First-principles data

TaNbAsP (Cm) by r2SCAN+rVV10 => energy relative to the composition-weighted average of Nb₂AsP and Ta₂AsP in their Cm forms 0.975 meV per atom